orthorhombic In3Ga2PSb4 (010) (space group Imm2), 8.8 Å thick film by DFT-r2SCAN -> computed band gap 0.30 eV
monoclinic MgZnSSe (space group Cm), Cu replacing Zn (next to 1 S and 3 Se), 1/8 substitution by r2SCAN+D3(BJ) -> substitution energy E_sub 1.98 eV